{"formula": "gaseous Ru(CO)2(PF3)", "case": "name: dicarbonyl(trifluorophosphine)ruthenium", "xc": "ωB97M-V//ωB97X-D3(BJ)", "fraction of the excess-electron orbital not spanned by the occupied free-atom shells at the anion equilibrium geometry [%]": 8, "rms radius of the added electron's orbital at the anion equilibrium geometry [Å]": 1.9}
{"formula": "gaseous BCl3(PH3)", "case": "name: trichloro(phosphine)boron", "xc": "ωB97M-V//ωB97X-D3(BJ)", "fraction of the excess-electron orbital not spanned by the occupied free-atom shells at the anion equilibrium geometry [%]": 13, "rms radius of the added electron's orbital at the anion equilibrium geometry [Å]": 2.1}
{"formula": "gaseous SnMe(NMe2)3", "case": "name: tris(dimethylamido)(methyl)tin", "xc": "ωB97M-V//ωB97X-D3(BJ)", "fraction of the excess-electron orbital not spanned by the occupied free-atom shells at the anion equilibrium geometry [%]": 5, "rms radius of the added electron's orbital at the anion equilibrium geometry [Å]": 2.2}
{"formula": "gaseous GaMe2(NEt2)", "case": "name: (diethylamido)dimethylgallium", "xc": "ωB97M-V//ωB97X-D3(BJ)", "remark": "the ion is at best metastable", "fraction of the excess-electron orbital not spanned by the occupied free-atom shells at the anion equilibrium geometry [%]": 13, "rms radius of the added electron's orbital at the anion equilibrium geometry [Å]": 2.5}